First-principles data

orthorhombic NbWCo6 (Pmm2)
functional: r²SCAN
density of states within about 0.4 eV of the Fermi level: 0.823 states/eV per atom
spin polarisation near the Fermi level: -42.36 %
largest spin moment on one atom: 1.340 μB

cubic DyTl3 (Pm-3m)
functional: GGA-PBEsol
density of states within about 0.4 eV of the Fermi level: 1.452 states/eV per atom
largest spin moment on one atom: 4.606 μB

tetragonal MgTiCu4In2 (P4/mmm), titanium-site vanadium, 1/4 substitution
functional: r²SCAN
density of states within about 0.4 eV of the Fermi level: 0.354 states/eV per atom

Ti4AuSbN2 (P-6m2), neutral Sb vacancy, 32-atom cell
functional: GGA-PBEsol
density of states within about 0.4 eV of the Fermi level: 0.677 states/eV per atom

monoclinic ZrNbTe4 (C2/m), neutral zirconium-site vacancy, 36-site supercell
functional: r2SCAN+D3(BJ)
density of states within about 0.4 eV of the Fermi level: 0.453 states/eV per atom

IrCo5Ni4 (P3m1)
functional: DFT-LDA
density of states within about 0.4 eV of the Fermi level: 1.185 states/eV per atom
spin polarisation near the Fermi level: -48.86 %
largest spin moment on one atom: 1.744 μB

Ni2ZrGe2 (P4/nmm), Al substituting for Ge (5-fold site), 1 in 16
functional: rev-vdW-DF2
density of states within about 0.4 eV of the Fermi level: 0.547 states/eV per atom

hexagonal Mg2TaAlB8 (P6/mmm)
functional: vdW-DF-cx
density of states within about 0.4 eV of the Fermi level: 0.154 states/eV per atom

BaSr3Ta4Ir4 (I4mm)
functional: r2SCAN-L
density of states within about 0.4 eV of the Fermi level: 0.778 states/eV per atom

monoclinic Y4GeBi2Te (P2/m), tellurium-site iodine, 1/4 substitution
functional: HSE
density of states within about 0.4 eV of the Fermi level: 0.164 states/eV per atom

tetragonal Ti2VB2 (P4/mbm), neutral interstitial helium, 30-site supercell
functional: OFR2
density of states within about 0.4 eV of the Fermi level: 0.789 states/eV per atom

hexagonal Sc2Co3Si (P63/mmc), silicon-site indium, 1/6 substitution
functional: HSE
density of states within about 0.4 eV of the Fermi level: 0.391 states/eV per atom

hexagonal Sc6RuTeSe (P-6)
functional: GGA-PBEsol
density of states within about 0.4 eV of the Fermi level: 0.971 states/eV per atom
energy of mixing from Sc6RuSe2 and Sc6RuTe2 in the P-62m structure: 5.756 meV/atom

cubic WCrMn4 (F-43m)
functional: SOGGA11
density of states within about 0.4 eV of the Fermi level: 1.535 states/eV per atom

C40 NbSi2 (P6222)
functional: r²SCAN
density of states within about 0.4 eV of the Fermi level: 0.304 states/eV per atom

rhombohedral V3Mn2Al2 (R-3m)
functional: MGGAC
remark: doubtful
density of states within about 0.4 eV of the Fermi level: 0.629 states/eV per atom
spin polarisation near the Fermi level: 31.06 %
largest spin moment on one atom: 3.106 μB

tetragonal Sr4Nb3O10 (I4/mmm), strontium-site barium (9-fold site), 1/8 substitution
functional: r2SCAN-L
density of states within about 0.4 eV of the Fermi level: 0.269 states/eV per atom

rhombohedral Ta6Zn7 (R-3m), zinc-site aluminum (6-fold site), dopant: Al, 14.3%
functional: GGA-PBEsol
density of states within about 0.4 eV of the Fermi level: 0.475 states/eV per atom

cubic LaScAgGa (F-43m), neutral scandium-on-lanthanum antisite defect, 32-site supercell
functional: vdW-DF2
density of states within about 0.4 eV of the Fermi level: 0.969 states/eV per atom

Pd6SiSb2 (P31m)
functional: r²SCAN
density of states within about 0.4 eV of the Fermi level: 0.339 states/eV per atom

tetragonal Zr4MoGa3 (I4/mcm)
functional: GGA-PBEsol
density of states within about 0.4 eV of the Fermi level: 0.906 states/eV per atom
shear modulus (Hill average): 52.72 GPa
Young's modulus (Hill average): 140.0 GPa
elastic constant C11: 228.3 GPa
elastic constant C12: 103.4 GPa
elastic constant C13: 84.93 GPa

monoclinic IrPt3Si4 (Pm), platinum-site silver (site 3 of 3), dopant: Ag, 16.7%
functional: HSE
density of states within about 0.4 eV of the Fermi level: 0.178 states/eV per atom

orthorhombic Ti2Pd3 (Cmcm)
functional: optPBE-vdW
density of states within about 0.4 eV of the Fermi level: 0.940 states/eV per atom

Cu2Cr3AsS8 (R-3m), neutral Cr vacancy, 28-atom cell
functional: GGA-PBEsol
density of states within about 0.4 eV of the Fermi level: 0.507 states/eV per atom
spin polarisation near the Fermi level: 39.61 %
net spin moment of the cell: 9.658 μB
largest spin moment on one atom: 2.388 μB

NbIr (P4/mmm), Sb substituting for Nb, 1 in 16
functional: r2SCAN-L
density of states within about 0.4 eV of the Fermi level: 0.779 states/eV per atom

Sc3VRu4 (P4/mmm), La substituting for Sc (14-fold site), 1 in 12
functional: DFT-LDA
density of states within about 0.4 eV of the Fermi level: 0.633 states/eV per atom

diamond-cubic Ge
functional: GFN1-xTB (tight binding)
density of states within about 0.4 eV of the Fermi level: 0.079 states/eV per atom

rhombohedral Pt2NiSi4 (R-3m), neutral silicon-site vacancy (9-fold site), 28-site supercell
functional: HSE
density of states within about 0.4 eV of the Fermi level: 0.283 states/eV per atom

body-centered cubic W, substitutional aluminum impurity, 1/32 substitution
functional: HSE
density of states within about 0.4 eV of the Fermi level: 0.302 states/eV per atom

tetragonal HfZrAu2Ge4 (P4mm), neutral hafnium-site vacancy, 32-site supercell
functional: HSE
density of states within about 0.4 eV of the Fermi level: 0.352 states/eV per atom

TaNbCo3Al3 (P4mm)
functional: r2SCAN+rVV10
density of states within about 0.4 eV of the Fermi level: 0.606 states/eV per atom
spin polarisation near the Fermi level: -8.91 %
largest spin moment on one atom: 1.403 μB

cubic YMnCo4 (F-43m)
functional: HSE
density of states within about 0.4 eV of the Fermi level: 0.375 states/eV per atom
spin polarisation near the Fermi level: -12.94 %
largest spin moment on one atom: 4.226 μB